r2SCAN run on Rb2NaInF6 in Fm-3m, neutral F interstitial, 30-atom cell finished: total spin magnetic moment of the cell = 1 Bohr magnetons, maximum local spin moment = 0.478 Bohr magnetons
r2SCAN run on delafossite InAgO2 finished: theoretical max. energy gap near E_F = 0.704 eV, theoretical HOMO-LUMO gap = 0.704 eV; vs observed: band gap = 1.92 eV (α, delafossite)